Simulation summary

With r²SCAN, we obtain for zinc-blende Si₀.₅Ge₀.₅ an a-axis lattice constant of 5.544 Å, a density ρ of 3.925 g/cm³ and a ⟨d_NN⟩ of 2.401 Å.
With GGA-PBEsol, we obtain for HfCo4Al8 (I4/mmm) an a-axis lattice constant of 8.344 Å, a unit-cell parameter c of 5.008 Å, a density ρ of 6.002 g/cm³, a ⟨d_NN⟩ of 2.501 Å, a minimum first-shell distance around Hf of 2.802 Å and a maximum distance from Hf to its first-shell neighbors of 3.205 Å.
With r²SCAN, we obtain for MgSO₄ (F-43m) (at 1.5 GPa) an a-axis lattice constant of 7.724 Å, a density ρ of 1.735 g/cm³, a ⟨d_NN⟩ of 1.528 Å and a mean bond length between the Mg site and its 4 nearest neighbours of 1.889 Å. In the lab, MgSO4 (Cmcm) at ambient pressure shows a density of 2.93 g/cm³.
Calculations on Zr₃Mo₃Si₂ (R32) with GGA-PBEsol yield an a-axis lattice constant of 7.245 Å, a unit-cell parameter c of 8.770 Å, a density ρ of 7.719 g/cm³, a ⟨d_NN⟩ of 2.607 Å, a minimum first-shell distance around Mo of 2.552 Å and a maximum distance from Mo to its first-shell neighbors of 3.166 Å.